Computed values

We ran r2SCAN+rVV10 on a 2D sheet of orthorhombic ordered W$_{0.5}$Mo$_{0.5}$Se$_2$ in No. 51 (1 layer) and found that its electron affinity is 3.77 eV. We ran HSE on the (11$\bar{2}$0) surface of rhombohedral ordered Hg$_{0.2}$Zn$_{0.8}$Se$_{0.6}$Te$_{0.4}$ in No. 160 (8.3 Å film) and found that its ionization energy is 5.77 eV. When orthorhombic Ag$_2$Cu$_2$SO in No. 35 is calculated with MACE-MPA-0 (machine-learned potential), the bulk modulus is 60 GPa. We ran MACE-MPA-0 (machine-learned potential) on triclinic SnHf$_3$Ge$_2$Si$_2$O$_{16}$ in No. 1 and found that its volume is 20.5 Å³/atom.